RPBE//r2SCAN+rVV10 predicts that the reaction O-GaMe2* + H2O → O-GaMe(OH)* + CH4 (co-reactant's ligand exchange; following O-H* + GaMe3 → O-GaMe2* + CH4; the grafted Ga is bonded to one O and one OH of the surface) on α-cristobalite SiO2(101) with 4.9 single silanols per nm² (1.63 nm² cell) (remark: r2SCAN+rVV10 missed its lab check on barriers) has an E_a (relative to the adsorbed state) of 1.30 eV, a ΔE_TS with reactants at infinite separation as reference of 0.67 eV and a reverse barrier height with respect to the products in their adsorbed state of 1.29 eV.
rev-vdW-DF2 predicts that CH3Cl* → CH3* + Cl* on the Si-terminated tetragonal WSi2(112) surface (remark: this method missed its lab check) has a forward activation barrier from the adsorbed reactant of 0.58 eV and a saddle-point energy with respect to the gaseous reactant of 0.22 eV.
PBEsol ΔSCF on HSE06 geometries predicts that a Si atom (bonded to 1 F at 1.62 Å, 1 N at 1.74 Å and 2 Si at 2.33 to 2.36 Å; bonded to the added F; 1.3 Å into the Si from the interface) at a regular Si-Si bond with added F (charge -1; 1.2 Å into the Si from the interface) in a stack of SiO2/Si(001) structure after nitridation (remark: atoms' shifts narrowly missed their lab check; one small model of the interface; atoms move off their sites; the frozen core made Si's shifts 12% too large in test molecules) has an E_B(Si 2p, with defect) − E_B(Si 2p, same atom without defect) of 0.47 eV, a Si 2p ΔBE, initial-state part (with defect minus without, same atom) of 0.07 eV and a final-state relaxation contribution to the Si 2p BE shift vs. the same atom with no defect of 0.40 eV.
r2SCAN+rVV10 predicts that an inhibitor layer of ethanethiol (bound by EtSH → C2H5S* + ½ H2) on pristine (100) surface of TiN (1.78 nm² cell) (remark: this method missed its lab check on layers' densities and losses) has a reaction energy per newly adsorbed molecule as the surface density rises from 3.9 to 4.5 molecules/nm² of -1.24 eV and a reaction energy per newly adsorbed molecule as the surface density rises from 4.5 to 5 molecules/nm² of -1.13 eV.
r2SCAN-D4//ωB97X-D3(BJ) gives the gas-phase ion-pair formation e⁻ + GeMe3(SMe) → GeMe2(SMe)⁺ + CH3⁻ + e⁻ (remark: not checked against measurements) a thermodynamic threshold (T = 0 K) of 9.38 eV.
scalar-relativistic LDA predicts that the Se + Pd system (two neutral atoms in free space) (lowest electronic state found, head-on collision, by centre-of-mass energy) (remark: not checked against measurements) has a minimum approach distance at an energy of 1000 eV of 0.639 angstrom and a minimum approach distance at an energy of 3000 eV of 0.4606 angstrom.
DD-r2SCAN gives the complex formed by Al on a lattice site and Al on a lattice site in diamond cubic Si in Fd-3m, cubic (in its lowest form at each charge) (remark: the pair may not be bound) a (-/2-) level relative to the valence band maximum of 1.04 eV, a pressure coefficient of the (-1/-2) transition level relative to the valence band maximum of -2 meV/GPa and a ∂(E_CBM − ε(-1/-2))/∂P of -15 meV/GPa.
r2SCAN ΔSCF on r2SCAN+rVV10 geometries predicts that a surface Ga atom (bonded to 5 O; 4.4 Å below the adsorbate-free surface's top heavy atom) beside reacted SiMe3Cl (split into C3H9Si (on O) and Cl (on In)) on amorphous InGaZnO4 with a surface OH density of 6.9 nm⁻² (coverage 0.86 per nm²) (remark: its lab check passed, but had no case like this; one small patch, and a learned potential made the glass; the surface is metastable, as it has a lower form; its calibration, in a metal, may not carry over; other products may be lower) has a Ga 2p3/2 core-level binding energy (CLBE, from the surface's pre-adsorption vacuum level, aligned to one measured peak) of 1122.03 eV.
r²SCAN predicts that the complex formed by a vacancy on the O sublattice and interstitial H in m-HfO2 (charge -1, at a 4-fold site of O, C1 symmetry, local vibrational mode: the 2nd highest of 3) has a deuterium isotopic shift Δν in the harmonic approximation (D substituted for the defect H) of -293.1 cm^-1, a harmonic isotopic frequency ratio ω_H/ω_D (D substituted for the H atom of the defect) of 1.347 and a harmonic isotopic shift on replacing ¹⁶O with ¹⁸O at a site 2.22 Å from the defect's H of -2.2 cm^-1.
transition-state theory with Eckart tunneling on PW6B95-D3(BJ)//ωB97X-D3(BJ) predicts that the gas-phase reaction HfCl4 + Si(NH2)4 → Hf(NHSi(NH2)3)Cl3 + HCl (second reactant: a molecular model of an amino group; surface modeled: silicon nitride) (remark: not checked against measurements; the pair has a much lower bound form, so the molecule may stay on the site instead; another of the model's groups binds in the highest saddle, which may lie too low; overstated, as the saddle lies below the reactants; the pair may be trapped as a complex) has a log10(k_∞/cm³ molecule⁻¹ s⁻¹) at 100 °C of -13.2, a log10(k_∞/cm³ molecule⁻¹ s⁻¹) at 200 °C of -13.6, a log10(k_∞/cm³ molecule⁻¹ s⁻¹) at 300 °C of -13.9 and a log10(k_∞/cm³ molecule⁻¹ s⁻¹) at 400 °C of -14.0.
HSE06+rVV10 on r2SCAN+rVV10 geometries predicts that single Ru atom on free-standing ML 1T-PtSe2 with a top-bottom Se vacancy pair at the shortest possible separation (remark: the same calculation in r2SCAN+rVV10 missed its lab check; a lower state that displaces an atom of the sheet isn't counted) has an E_bind at the most favourable binding site, free-atom reference, positive when bound of 4.90 eV and a most favourable site energy, adatom on the perfect sheet taken as zero of -2.36 eV.
r2SCAN with semicore states predicts that an O atom (bonded to 3 In and 1 Zn at 2.04 to 2.40 Å) in amorphous In-Ga-Zn oxide (In:Ga:Zn = 2:1:1) (defect-free, quenched sample 7) (remark: such values missed their lab check; a learned potential made the glass) has a ¹⁷O quadrupole coupling constant (C_Q) of 2.61 MHz.
transition-state theory on r2SCAN+rVV10 (no better than guessing on published processes) predicts that the initial uptake of HfCl4 after the inhibitor 3-hexyne (100 Pa; a full layer wherever it stays) on bare Cu(111) vs. hydroxylated m-ZrO2(-111), σ(μ-OH) = 4.5 nm⁻² (precursor at 10 Pa) (remark: this method missed its lab check on sticking probabilities; first steps on ideal surfaces, not a film's selectivity; the limits are for a further step that takes 1 s or no time; this approach missed its lab check on selectivity; uptake on Cu(111) is rough; uptake on ZrO2 is rough) has a minimum log10 ratio of the uptake rate on Cu(111) to that on ZrO2 at 250 °C of -10.5, a minimum log10 ratio of the uptake rate on Cu(111) to that on ZrO2 at 350 °C of -11.3, a maximum log10 ratio of uptake rates, Cu(111) over ZrO2, at 250 °C (upper bound) of -0.1 and a maximum log10 ratio of uptake rates, Cu(111) over ZrO2, at 350 °C (upper bound) of -0.3.
LDA predicts that magnesium-doped Hf0.5Zr0.5O2 in the polar Pca2_1 phase, Mg on 3.12% of cation sites with compensating V_O on 1.56% of O sites (clamped to the polar phase's (111) plane at +1% biaxial strain, in its own lowest orientation, one quasi-random Zr16Hf15MgO63 cell) (remark: not checked against measurements) has an energy referenced to the polar Pca21 film of 0.0 meV per formula unit.
PBE0-D3(BJ)/SMD//B3LYP-D4 with no outer waters gives the aqueous equilibrium [TiF4(H2O)2] + F⁻ ⇌ [TiF5(H2O)]⁻ + H2O (remark: the same calculation in ωB97M-V/SMD missed its lab check; the method's mean absolute error on like measurements is 8.8 log units) a log10 of the stability constant at 25 °C of 19.1.
ωB97M-V//ωB97X-D3(BJ) gives the gas-phase dissociation PdCp(NH2)⁻ (rearranged) → Pd(NH2)⁻ + Cp (remark: not checked against measurements) an energy of dissociation at 0 K of 2.73 eV.